formula; functional; remark; shortest bond from adsorbate Cl to surface Ti [Å]; shortest bond from adsorbate Si to surface Ti [Å]; longest Cl-Si bond length within the adsorbate [Å]; Si-Si bond length within the adsorbate [Å]
SiCl2SiCl3 adsorbed on Ti5Si3(0001) exposing both Si and Ti atoms; rev-vdW-DF2; "the program warned about an electronic state; some starts fell apart, so it may be short-lived"; 2.54; 2.59; 2.21; 2.38